Computed values

Formula & Space group & Case & Method & Computed Kane parameter Ep for the transition across the lowest direct bandgap [eV] \\
\hline
Sc₂ZnS₄ thiospinel & - & gap: HSE06, wavelength: 589, thickness: 500 & r2SCAN+rVV10 & 0.38 \\
Au₂Lu₅Na₃O₁₀ & R3̄m, No. 166 & gap: HSE06, wavelength: 589, thickness: 500 & r²SCAN & 5.10 \\
CdY₂SeS₃ & R3̄m, No. 166 & gap: HSE06, wavelength: 589, thickness: 500 & r2SCAN+D4 & 0.46 \\
EuSO₄ & I4₁/a, No. 88 & gap: HSE06, wavelength: 589, thickness: 500 & r2SCAN+rVV10 & 0.00 \\
SrH₂ & Fm3̄m, No. 225 & gap: HSE06, wavelength: 589, thickness: 500 & r²SCAN & 2.47 \\
CrTlF₃ & I4/mcm, No. 140 & gap: HSE06, wavelength: 589, thickness: 500 & r2SCAN+U & 0.00 \\
Cd₂Ca₄AsP₃ & Cm, No. 8 & gap: HSE06, wavelength: 589, thickness: 500 & r²SCAN & 0.60 \\
RbLaO2 & R-3m & gap: HSE06, wavelength: 589, thickness: 500 & r²SCAN & 0.48 \\
YLiP₂Se₆ & R3, No. 146 & gap: HSE06, wavelength: 589, thickness: 500 & r2SCAN+D4 & 0.04 \\
ScBeYO₄ & Pnma, No. 62 & gap: HSE06, wavelength: 589, thickness: 500 & r²SCAN & 0.09 \\
MgCs₃Br₅ & I4/mcm, No. 140 & gap: HSE06, wavelength: 589, thickness: 500 & r2SCAN+rVV10 & 1.43 \\
PoSeS & P3m1, No. 156 & gap: HSE06, wavelength: 589, thickness: 500 & r2SCAN+rVV10 & 0.68 \\
vacancy-ordered double perovskite HfRb₂Br₆ & Fm3̄m, No. 225 & gap: HSE06, wavelength: 589, thickness: 500 & r2SCAN+rVV10 & 0.00 \\
γ-PbCsI₃ & Pnma, No. 62 & gap: own, wavelength: 589, thickness: 500 & r2SCAN+rVV10 & 2.05 \\
orthorhombic Sb2Se3 & Pnma & gap: HSE06, wavelength: 589, thickness: 500 & r2SCAN+rVV10 & 0.12 \\
Sr₂GeP₄ & I4̄2d, No. 122 & gap: G0W0, wavelength: 808, thickness: 500 & r²SCAN & 0.00 \\